Within r2SCAN molecular dynamics, the recoil ejection of O from the surface of pristine W(110) after an uptake of 14.2 O atoms nm⁻² (primary knock-on atom O in the topmost position, 3 O–W bonds to the slab, directed along the normal toward vacuum, 0.85 nm² cell, 0 K) (remark: not checked against measurements) is found to have an outward kinetic energy left to the O once it has escaped (estimated after a recoil of 7.217 eV) of 0.24 eV and an outward kinetic energy left to the O once it has escaped (estimated after a recoil of 9.764 eV) of 2.84 eV.